Computed values

baddeleyite (zirconium dioxide), H interstitial next to a H interstitial, charge -1, spin 1/2, about C1 symmetry, nucleus: Zr with 7 O at 2.08 to 2.26 Å, 3.24 Å from the atom with the most spin
functional: HSE
remark: hardly checked against measurements for such a metal; this charge is never the stable one; much of the isotropic part may be the PAW potential's error; the isotropic part is numerically unsure by about 3 MHz; the orbital term is left out, and may be large; the isotropic part lacks core polarization
principal ⁹¹Zr hyperfine value (smallest in size): 11.7 MHz
principal ⁹¹Zr hyperfine value (middle in size): 25.3 MHz
principal ⁹¹Zr hyperfine value (largest in size): 29.1 MHz